DFT results

[RPBE//r2SCAN+rVV10] HBr-covered Si(100), 5.1 molecules/nm² adsorbed on the clean p(2×2) buckled-dimer reconstruction, removal of one surface atom as SiHBr(g), periodic surface cell, 1.18 nm² in area (remark: not checked against measurements; a rebuilt layer, which a real surface needn't reach; an upper bound): removal energy (at the easiest site found, with any ligands taken from the surface) = 2.78 eV